First-principles data

Crystal, Symmetry, System, Functional, Remark, Result, measured
Ga4SbP3, P-43m, -, DFT-PBEsol, -, volume 22.0 Å³ per atom, -
Ti2CN, I41/amd, -, LAK, -, density of states within about 0.4 eV of the Fermi level 0.283 states/eV per atom, -
CoPtAgAl, F-43m, -, DFT-PBEsol, doubtful, density of states within about 0.2 eV of the Fermi level 0.882 states/eV per atom; largest spin moment on one atom 0.859 μB, -
BeZnSTe, Cm, "(010)-oriented surface, t_film = 9.7 Å", DFT (LDA), -, calculated band gap 2.15 eV, -
AgAl, R-3m, "(11-20)-oriented surface, t_film = 4.4 Å", DFT-PBEsol, -, density of states within about 0.2 eV of the Fermi level 0.652 states/eV per atom, -
NiAg3, P4/mmm, "(110) surface, 4.0 Å film", DFT-PBEsol, -, mean distance to the nearest neighbour 2.574 Å; distance between the film's outermost nuclei 2.119 Å; shortest distance between two atoms 2.452 Å, -
WMoTe4, P-6m2, "I substituting for Te (next to 3 W), under +1% of biaxial strain in the (0001) plane, 1 in 16", rev-vdW-DF2, -, substitution energy 0.56 eV, -
Sb2SeTe2, R3m, "2D sheet, 2 layers thick", DFT (LDA), -, hole mass (harmonic mean over directions) 0.174 m_e, -
TaNbAsP, Imm2, "(010)-oriented surface, t_film = 6.8 Å", DFT (LDA), doubtful, density of states within about 0.2 eV of the Fermi level 0.473 states/eV per atom, -
Ni3Al4, C2/m, "(001)-oriented surface, t_film = 9.1 Å", DFT-PBEsol, -, mean distance to the nearest neighbour 2.377 Å; distance between the film's outermost nuclei 7.417 Å; shortest distance between two atoms 2.340 Å, -
OsRuAs4, P2/m, "neutral As vacancy (next to 1 As, 2 Os and 1 Ru), 24-atom cell, from the pure elements", SCAN, doubtful: it includes the strain energy of another functional's geometry, formation energy 3.71 eV, -
stannic selenide, I-42d, "(110)-oriented surface, t_film = 13.4 Å", PW91, -, electron affinity 5.00 eV, SnSe2 (P-3m1): electron affinity 5.18 eV (n-type)
HfNF, P-1, -, DFT-PBE, -, lattice constant a 5.585 Å; lattice constant b 5.620 Å; lattice constant c 5.802 Å; density 8.467 g/cm³; mean distance to the nearest neighbour 2.077 Å; shortest distance between two atoms 2.002 Å, -
Al2NP, R3m, "(11-20)-oriented surface, t_film = 10.3 Å", HSE06+D3(BJ), -, calculated band gap 1.58 eV, -
Cs2TiCl6, Fm-3m, "S substituting for Cl, 1 in 24", DFT-PBEsol, -, substitution energy 2.93 eV, -
zinc-blende ZnTe, -, "(110)-oriented surface, t_film = 8.6 Å", RPBE, -, electron affinity 2.98 eV, ZnTe (F-43m): electron affinity 3.5 eV (approximate value)
Hf3SSe5, R3, "2D sheet, layer count 1", r2SCAN+D3(BJ), -, formation energy -1.54 eV per atom, -
Li3Mg2, C2/m, "(100) surface, 14.4 Å film", PBE+D3(BJ), -, work function 3.63 eV, -
MgZnO2, P3m1, "(11-20)-oriented surface, t_film = 4.9 Å", HSE06@PBE, -, ionization energy 7.02 eV, -
SbNbS4, P2/m, "sheet, 1 layer", r2SCAN+D3(BJ)-ATM+SOC, -, density of states within about 0.2 eV of the Fermi level 0.181 states/eV per atom, -
Ru3IrNi2Al6, P4mm, -, SCAN, -, density of states within about 0.4 eV of the Fermi level 0.353 states/eV per atom, -
potassium fluoride, Fm-3m, "(001)-oriented surface, t_film = 8.1 Å", PBE0@PBE, -, calculated smallest direct gap 7.753 eV, "bulk KF (NaCl structure, Fm-3m): band gap 11.0 eV (approximate value)"
WAlN2, P3m1, "(11-20)-oriented surface, t_film = 5.9 Å", DFT-PBEsol, -, electron affinity 3.56 eV, -
BaFe2PAs, I4mm, "(100) surface, 3.8 Å film", revPBE, doubtful, ionization energy 4.19 eV, -
BGaAlP3, Imm2, "(010) surface, 7.2 Å film", PBE+D3, -, ionization energy 5.00 eV, -
AgCuO, P4322, -, PET-MAD-S 1.6 (machine-learned potential), -, volume 15.4 Å³ per atom, -
Cu, Fm-3m, "(110) surface, 5.0 Å film", revPBE, -, surface energy 1.79 J/m², "Cu (fcc, Fm-3m): mean surface energy 1.7 J/m²"
boron nitride, P-6m2, "2D sheet, 2 layers thick", rev-vdW-DF2, -, cleavage energy 0.38 J/m², -
alpha-NaFeO2-type SrHfN2, -, "(11-20)-oriented surface, t_film = 9.9 Å", DFT (LDA), -, ionization energy 2.89 eV, -
ScTaS6, Pm, -, DFT (LDA), -, lowest optical phonon at the zone centre (negative if imaginary) 72.69 cm⁻¹, -
Zr2GeSiO8, I-4, "substitutional Hf on the Zr site (site 2 of 2), on 1 of 4 sublattice sites", HSE06@PBE, -, calculated widest gap near the Fermi level 6.394 eV; calculated gap between filled and empty levels 6.394 eV, -
Si6C5Ge, R3, "substitutional P on the Ge site, on 1 of 4 sublattice sites", DFT-r2SCAN, -, calculated widest gap near the Fermi level 1.807 eV; calculated gap between filled and empty levels 0.000 eV, -